Calculated properties

When a V atom (in ClOV; bonded to O and Cl, and to 2 O of the surface) of the adsorbed product of the step O-VOCl2* + H → O-VOCl* + HCl (earlier: VOCl3 binds at O-H and loses Cl as HCl) on α-cristobalite SiO2(101) with 4.9 Q³ silanols/nm² (coverage 0.61 × 10¹⁴ cm⁻²) is calculated with PBEsol ΔSCF on r2SCAN+rVV10 geometries (remark: its lab check passed, but had no case like this; its calibration, in a metal, may not carry over; the product may have lower forms; less sure, as electrons probably drifted into a level that the hole pulls down; about the mean of a spin-split line; less sure for a transition metal in a compound), the E_B(V 2p3/2) (adsorbate-free surface E_vac = 0, calibrated to one experimental line) is 521.80 eV.